Computed values

Within optB88-vdW//r2SCAN+rVV10, the reaction C3H9Si* + H2O → C3H10OSi + H* at a full inhibitor layer of (dimethylamino)trimethylsilane (bound by SiMe3(NMe2) + H* → SiC3H9* + C2H7N; 2.5 per nm²) on amorphous HfO$_{2}$ with 6.7×10¹⁴ OH/cm² (1.19 nm² periodic slab model) (remark: r2SCAN+rVV10 missed its lab check on layers' densities and losses; a higher saddle may lie on the way; one patch of a glass that a learned potential made) is found to have a reaction barrier from the adsorbed state of 1.83 eV and an E$_{TS}$ − E(separated reactants) of 0.88 eV. Within DFT (r2SCAN), a H$_\text{i}$-Sc$_\text{Si}$ pair in 4H-carborundum (4H polytype, charge 0, Cs symmetry, local vibrational mode: the 2nd highest of 4, a bend or wag of H across its bond to C) is found to have an ω$_{harm}$ of 1019 cm⁻¹. polar orthorhombic (Pca21) ZrO2 with Sc on 6.25% of the cation sites and compensating vacancies on 1.56% of the O sites ((111) film at 0% biaxial strain, one quasi-random Zr30Sc2O63 cell, single domain, axis 1 the long one and 3 along the polarization as counted from fluorite) was studied in DFT (LDA) (remark: not checked against measurements), where its piezoelectric strain coefficient d$_{33}$,f of a clamped thin film, normal to the film plane equals -1.08 pm/V. Within HSE06 on r2SCAN geometries, ZnO (P63mc) with La on 2.78% of the Zn sites (1.2×10²¹ cm⁻³) (periodic array of neutral dopants, at the undoped r2SCAN lattice, no spin-orbit coupling) (remark: not checked against measurements) is found to have a number of conduction electrons per impurity atom of 1 and a calculated E$_{g}$ (undoped host) of 2.514 eV. MoS$_{2}$ (moly disulfide) in P6$_{3}$/mmc (2H polytype, [2$\bar{1}$$\bar{1}$0] uniaxial tension, all other stress components zero) was studied in r2SCAN+rVV10 (remark: the structure may change to another form before the highest stress), where its elastic strain energy per atom under a tensile strain of 15.3% equals 181.2 meV atom⁻¹, its elastic strain energy per atom under a tensile strain of 15.6% equals 185.7 meV atom⁻¹, its elastic strain energy per atom under a tensile strain of 15.9% equals 191.3 meV atom⁻¹, its elastic strain energy per atom under a tensile strain of 16.2% equals 196.9 meV atom⁻¹, its elastic strain energy per atom under a tensile strain of 16.9% equals 208.2 meV atom⁻¹ and its elastic strain energy per atom under a tensile strain of 17.5% equals 219.4 meV atom⁻¹. La-substituted Al$_{0.75}$Sc$_{0.25}$N in the zinc blende structure, with a La cation site fraction of 12.5% (fully relaxed Al$_{30}$Sc$_{12}$La$_{6}$N$_{48}$ supercell, one special quasi-random structure) was studied in r2SCAN+rVV10, where its volume/cation equals 24.77 Å3. Within transition-state theory on r2SCAN+rVV10, the reaction Al-O + NH3 → Al-NH2 + H-O of one molecule with one Al-O bond in amorphous-phase HfAl$_{2}$O$_{5}$ (one bond chosen as representative, 1.85 Å long, coordination 5 O at the attacked Al and 3 Al at the leaving O, angles to the bond at that O 100° and 131°) (remark: not checked against measurements; a learned potential made the glass; other bonds change too; may be several orders of magnitude too high; the search is unsure in glasses with a metal; includes the molecule's move from another atom, where it may react more easily; rough, as the saddle's unstable mode wasn't resolved; no tunnelling or back reaction) is found to have a log10 of the rate constant in s⁻¹ from the pre-reaction complex at 25 °C of -17.6. ZnO (wurtzite), Cd content 33.3% of cation sites (fully relaxed Zn$_{32}$Cd$_{16}$O$_{48}$ supercell, one special quasi-random structure) was studied in r2SCAN+rVV10, where its ρ equals 6.206 g/cm3, its effective frequency of polar phonons polarized perpendicular to c equals 380 cm⁻¹ and its effective polar phonon frequency for E ∥ c equals 354 cm⁻¹. The point defect O$_\text{i}$ in TiN (titanium(III) nitride) in Fm$\bar{3}$m (lowest-energy site, O coordinated by 4 Ti and 4 N, O from H$_{2}$O with H$_{2}$ as by-product) was studied in DFT (r2SCAN) (remark: not checked against measurements), where its heat of solution without zero-point correction equals 4.47 eV and its ZPE-corrected solution energy equals 4.29 eV. Zn on In's site in wurtzite InN in P63mc (charge -1, no free-carrier scattering, 1e20 defects/cm³, averaged over directions) was studied in HSE06 (partly with r2SCAN force constants) + T-matrix and Boltzmann transport (remark: the same calculation in r2SCAN missed its lab check on dopants that give free carriers), where its lattice thermal conductivity at room temperature with defect scattering from the mass difference only equals 93.6 W m-1 K-1. Within scalar-relativistic CCSD(T), the iron–silver neutral-atom pair in isolation (ΔE = E$_{pair}$ − ΣE_atom, lowest electronic state identified) (remark: not checked against measurements) is found to have an interaction potential at an internuclear distance of 0.7 Å of 569.6 eV, an interaction potential at an internuclear distance of 0.8 Å of 332.6 eV, an interaction potential at an internuclear distance of 0.9 Å of 203.8 eV, an interaction potential at an internuclear distance of 1 Å of 129.2 eV, an interaction potential at an internuclear distance of 1.1 Å of 83.63 eV and an interaction potential at an internuclear distance of 1.2 Å of 54.28 eV. The reaction [C5H4N]* + Mo(PhEt)2 → [C5H4N]Mo(PhEt)* + PhEt (Mo(PhEt)2 = bis(ethylbenzene)molybdenum) at a full inhibitor layer of pyridine (bound by pyridine → C5H4N* + ½ H2; 4.6 per nm²) on bare Mo(110) (1.54 nm² cell) was studied in optB88-vdW//r2SCAN+rVV10 (remark: not checked against measurements; a structure isn't fully relaxed), where its ΔE, separated reactants → separated products equals 1.41 eV.